Computed values

When the reaction Si-O + HBr → Si-Br + H-O of one molecule with one Si-O bond in organosilicate glass (SiCOH) with two methyl groups to three Si (modelled as Si27C18O45H54) (at one 1.64 Å bond picked for a low product, with the attacked Si bonded to 3 O and 1 C, and the leaving O to 2 Si at an angle of 134° to the bond) is calculated with PBE0-D3(BJ) on r2SCAN+rVV10 geometries (remark: not checked against measurements; the glass is a bond-switching model), the ΔE(free molecule + empty glass → pre-reaction complex) is -0.18 eV.
We ran r2SCAN+rVV10 on the reaction Si-O + H2 → Si-H + H-O of one molecule with one Si-O bond in Si2N2O in the amorphous state (at one 1.64 Å bond picked for a low transition state, with the attacked Si bonded to 1 O and 3 N, and the leaving O to 2 Si at an angle of 115° to the bond) (remark: not checked against measurements; a learned potential made the glass) and found that its ΔE(free molecule + empty glass → pre-reaction complex) is 0.00 eV.
We ran r2SCAN+rVV10 on the reaction Si-CH3 + NH3 → Si-NH2 + CH4 of one molecule with one Si-CH3 bond in hydrogenated amorphous silicon carbide (SiC:H) with 42% H (modelled as Si40C44H60) (at one 1.85 Å bond picked for a low transition state, with the attacked Si bonded to 4 C, and the leaving C to 3 H and 1 Si at angles of 105°, 111° and 116° to the bond) (remark: not checked against measurements; the glass is a bond-switching model) and found that its ΔE(free molecule + empty glass → pre-reaction complex) is -0.20 eV.
When the reaction Si-O + HCl → Si-Cl + H-O of one molecule with one Si-O bond in organosilicate glass (SiCOH) with CH3/Si = 1 (Si22C22O33H66 model) (at one 1.63 Å bond picked as typical, with the attacked Si bonded to 3 O and 1 C, and the leaving O to 2 Si at an angle of 133° to the bond) is calculated with rev-vdW-DF2 on r2SCAN+rVV10 geometries (remark: not checked against measurements; the glass is a bond-switching model), the ΔE(free molecule + empty glass → pre-reaction complex) is -0.01 eV.